LaCl3 bulk in P63/m, etch reaction LaCl3(s) + Hdmae(g) → LaCl2(dmae)(g) + HCl(g) (dmae = 2-dimethylaminoethoxide) by r2SCAN+rVV10 → ΔE_rxn per atom removed (overall reaction) 3.13 eV
(110) NiF2, reaction Ni* + 2 F* + H2(g) → Ni vacancy + NiHF(g) + HF(g) at a top Ni atom (originally bonded to 5 F), 1.20 nm² surface cell by r2SCAN+rVV10 (remark: this method missed its lab check on which materials etch; a structure isn't fully relaxed) → ΔE_rxn per atom removed (overall reaction) 6.64 eV
CuCl2(001), reaction Cu* + 2 Cl* + Hacnac(g) → Cu vacancy + CuCl(acnac)(g) + HCl(g) (acnac = 4-iminopent-2-en-2-olate) at a top Cu atom (originally bonded to 4 Cl), 1.67 nm² cell by RPBE//r2SCAN+rVV10 (remark: r2SCAN+rVV10 missed its lab check on which materials etch; a lower magnetic state may exist; its electronic state is in doubt) → ΔE_rxn per atom removed (overall reaction) 1.07 eV
bulk LiF in Fm-3m, etch reaction LiF(s) + CH3SH(g) → Li(SCH3)(g) + HF(g) by ωB97M-V//r2SCAN+rVV10 (remark: only r2SCAN+rVV10 has a lab check's verdict) → ΔE_rxn per atom removed (overall reaction) 3.73 eV
CrF3(01-12) at its fivefold site, reaction Cr* + 3 F* + 2 Hacac(g) → Cr vacancy + CrF(acac)2(g) + 2 HF(g) at a top Cr atom (originally bonded to 5 F), 1.27 nm² cell by rev-vdW-DF2//r2SCAN+rVV10 (remark: r2SCAN+rVV10 missed its lab check on which materials etch; includes a rearrangement of the surface; its electronic state is in doubt) → ΔE_rxn per atom removed (overall reaction) 3.67 eV
(110) MgF2, reaction Mg* + 2 F* + 2 iPrOH(g) → Mg vacancy + Mg(OiPr)2(g) + 2 HF(g) at a top Mg atom (originally bonded to 5 F), 1.58 nm² surface cell by rev-vdW-DF2//r2SCAN+rVV10 (remark: r2SCAN+rVV10 missed its lab check on which materials etch) → ΔE_rxn per atom removed (overall reaction) 6.75 eV
(100)-oriented MgO with a clean surface, reaction Mg* + 2 HCl(g) + N2H4(g) → Mg vacancy holding 2 H + MgCl2(N2H4)(g) at a top Mg atom (originally bonded to 5 O), 1.41 nm² surface cell by r2SCAN+rVV10 (remark: not checked against measurements) → ΔE_rxn per atom removed (overall reaction) -0.34 eV
(01-12) face of α-AlF3 after addition of one AlF3 formula unit, reaction Al* + 3 F* + DME(g) → AlF3(DME)(g) (DME = 1,2-dimethoxyethane) at the added Al atom (originally bonded to 5 F), 1.92 nm² surface cell by RPBE//r2SCAN+rVV10 (remark: not checked against measurements) → ΔE_rxn per atom removed (overall reaction) 0.91 eV
β-ZrF4 (-111) facet, reaction Zr* + 4 F* + 2 H2(g) → Zr vacancy + ZrH2F2(g) + 2 HF(g) at a top Zr atom (originally bonded to 6 F), 1.80 nm² surface cell by RPBE//r2SCAN+rVV10 (remark: r2SCAN+rVV10 missed its lab check on which materials etch) → ΔE_rxn per atom removed (overall reaction) 4.87 eV
GaF3(01-12) at its fivefold site, reaction Ga* + 3 F* + CO(g) → Ga vacancy + GaF3(CO)(g) at a top Ga atom (originally bonded to 5 F), 2.01 nm² cell by ωB97M-V//r2SCAN+rVV10 (remark: not checked against measurements) → ΔE_rxn per atom removed (overall reaction) 4.04 eV
ZrF4 bulk in C2/c, etch reaction ZrF4(s) + N2H4(g) → ZrF4(N2H4)(g) by r2SCAN+rVV10 → ΔE_rxn per atom removed (overall reaction) 1.48 eV
SnF4 bulk in I4/mmm, etch reaction SnF4(s) + 4 CH3OH(g) → Sn(OCH3)4(g) + 4 HF(g) by RPBE//r2SCAN+rVV10 (remark: only r2SCAN+rVV10 has a lab check's verdict) → ΔE_rxn per atom removed (overall reaction) 1.76 eV
ZnF2(110) with a single extra ZnF2 formula unit, reaction Zn* + 2 F* + 2 HCOOH(g) → Zn(HCOO)2(g) + 2 HF(g) at the added Zn atom (originally bonded to 5 F), 1.65 nm² surface cell by HSE06-D3(BJ)//r2SCAN+rVV10 (remark: r2SCAN+rVV10 missed its lab check on which materials etch) → ΔE_rxn per atom removed (overall reaction) 1.65 eV
fluorinated bixbyite In2O3(111), with 3.4 F per nm², reaction In* + 3 F* + 3 CH3COOH(g) → In vacancy + In(CH3COO)3(g) + 3 HF(g) at a top In atom (originally bonded to 3 O and 3 F), 1.78 nm² cell by HSE06-D3(BJ)//r2SCAN+rVV10 (remark: r2SCAN+rVV10 missed its lab check on which materials etch) → ΔE_rxn per atom removed (overall reaction) 4.70 eV
fluorinated α-Al2O3 (0001) surface with an F coverage of 10.2 nm⁻², reaction Al* + 3 F* + NMe3(g) → Al vacancy + AlF3(NMe3)(g) at a top Al atom (originally bonded to 3 F and 3 O), restructured surface, 1.37 nm² supercell by HSE06-D3(BJ)//r2SCAN+rVV10 (remark: not checked against measurements; the surface has many rebuilt forms, and lower ones may exist) → ΔE_rxn per atom removed (overall reaction) 2.56 eV
bulk InF3 in R-3c, etch reaction InF3(s) + 3 CF3COOH(g) → In(CF3COO)3(g) + 3 HF(g) by rev-vdW-DF2//r2SCAN+rVV10 (remark: only r2SCAN+rVV10 has a lab check's verdict) → ΔE_rxn per atom removed (overall reaction) 1.78 eV
CuCl bulk in F-43m, etch reaction CuCl(s) + H2(g) → CuH(g) + HCl(g) by RPBE//r2SCAN+rVV10 (remark: only r2SCAN+rVV10 has a lab check's verdict) → ΔE_rxn per atom removed (overall reaction) 2.21 eV
fluorinated (-111) surface of monoclinic HfO2 with 18.3 F atoms per nm², reaction Hf* + 4 F* + 2 HNMe2(g) → Hf vacancy + HfF2(NMe2)2(g) + 2 HF(g) at a top Hf atom (originally bonded to 6 F; already out on the surface, 6.3 Å from its lattice site), restructured surface, 1.31 nm² supercell by r2SCAN+rVV10 (remark: this method missed its lab check on which materials etch; the surface has many rebuilt forms, and lower ones may exist; the surface is metastable, as it has a lower form) → ΔE_rxn per atom removed (overall reaction) 4.85 eV
bulk Y2O3 in Ia-3, etch reaction 1/2 Y2O3(s) + 3 HCl(g) + THF(g) → YCl3(THF)(g) + 1.5 H2O(g) by r2SCAN+rVV10 → ΔE_rxn per atom removed (overall reaction) -0.38 eV
PbF2 bulk in Fm-3m, etch reaction PbF2(s) + C2H6(g) → PbF(C2H5)(g) + HF(g) by ωB97M-V//r2SCAN+rVV10 (remark: only r2SCAN+rVV10 has a lab check's verdict) → ΔE_rxn per atom removed (overall reaction) 4.08 eV
ScF3 bulk in Pm-3m, etch reaction ScF3(s) + 3 HNMe2(g) → Sc(NMe2)3(g) + 3 HF(g) by r2SCAN+rVV10 → ΔE_rxn per atom removed (overall reaction) 7.86 eV
fluorinated anatase TiO2(101), with 10.3 F per nm², reaction Ti* + 4 F* + NH3(g) → Ti vacancy + TiF4(NH3)(g) at a top Ti atom (originally bonded to 4 O and 2 F), 1.16 nm² surface cell by RPBE//r2SCAN+rVV10 (remark: not checked against measurements) → ΔE_rxn per atom removed (overall reaction) 0.67 eV
(10-14) FeCl2, reaction Fe* + 2 Cl* + en(g) → Fe vacancy + FeCl2(en)(g) (en = ethylenediamine) at a top Fe atom (originally bonded to 5 Cl), 1.50 nm² surface cell by RPBE//r2SCAN+rVV10 (remark: not checked against measurements; includes a rearrangement of the surface; its electronic state is in doubt; the vacancy's form may be peculiar to r2SCAN+rVV10) → ΔE_rxn per atom removed (overall reaction) -1.25 eV
BaF2 bulk in Fm-3m, etch reaction BaF2(s) + H2(g) → BaHF(g) + HF(g) by RPBE//r2SCAN+rVV10 (remark: only r2SCAN+rVV10 has a lab check's verdict) → ΔE_rxn per atom removed (overall reaction) 5.06 eV
(010) YF3, reaction Y* + 3 F* + 3 HBr(g) → Y vacancy + YBr3(g) + 3 HF(g) at a top Y atom (originally bonded to 8 F), 1.66 nm² surface cell by r2SCAN+rVV10 (remark: this method missed its lab check on which materials etch) → ΔE_rxn per atom removed (overall reaction) 6.54 eV
(10-14) MnCl2, reaction Mn* + 2 Cl* + PF3(g) → Mn vacancy + MnCl2(PF3)(g) at a top Mn atom (originally bonded to 5 Cl), 1.58 nm² surface cell by RPBE//r2SCAN+rVV10 (remark: not checked against measurements) → ΔE_rxn per atom removed (overall reaction) 1.02 eV
SrF2 bulk in Fm-3m, etch reaction SrF2(s) + 2 C2H6(g) → Sr(C2H5)2(g) + 2 HF(g) by rev-vdW-DF2//r2SCAN+rVV10 (remark: only r2SCAN+rVV10 has a lab check's verdict) → ΔE_rxn per atom removed (overall reaction) 9.87 eV
CoF2 bulk in P42/mnm, etch reaction CoF2(s) + CH4(g) → CoF(CH3)(g) + HF(g) by r2SCAN+rVV10 → ΔE_rxn per atom removed (overall reaction) 4.65 eV
HfF4 bulk in C2/c, etch reaction HfF4(s) + 4 CH3SH(g) → Hf(SCH3)4(g) + 4 HF(g) by r2SCAN+rVV10 → ΔE_rxn per atom removed (overall reaction) 6.35 eV
glassy HfOF2, reaction Hf* + 4 F* + 3 SiI4(g) → Hf vacancy + HfFI3(g) + 3 SiFI3(g) at a top Hf atom (originally bonded to 6 F), 1.39 nm² surface cell by r2SCAN+rVV10 (remark: this method missed its lab check on which materials etch; one site of one small amorphous model) → ΔE_rxn per atom removed (overall reaction) 2.21 eV
bulk Ga2O3 in C2/m, etch reaction 1/2 Ga2O3(s) + 3 HCl(g) + NMe3(g) → GaCl3(NMe3)(g) + 1.5 H2O(g) by RPBE//r2SCAN+rVV10 (remark: only r2SCAN+rVV10 has a lab check's verdict) → ΔE_rxn per atom removed (overall reaction) -2.06 eV
(110) CuI, reaction Cu* + I* + CH4(g) → Cu vacancy + Cu(CH3)(g) + HI(g) at a top Cu atom (originally bonded to 3 I), 1.52 nm² surface cell by r2SCAN+rVV10 (remark: this method missed its lab check on which materials etch; includes a rearrangement of the surface; the vacancy's form may be peculiar to r2SCAN+rVV10) → ΔE_rxn per atom removed (overall reaction) 5.57 eV